{"formula": "gas-phase reaction ReCp(CO)2(OH2) → ReCp(CO)2 + H2O", "xc": "PBE0-D3(BJ)", "Re-O bond length to the leaving ligand in the reactant [Å]": 2.247, "total Wiberg-Mayer bond index to the leaving ligand": 0.30, "compliance-based force constant of the bond that breaks [N/m]": 107, "Bader charge of the leaving ligand in the reactant [e]": 0.08, "electronic dissociation energy to unrelaxed fragments [kJ mol⁻¹]": 111}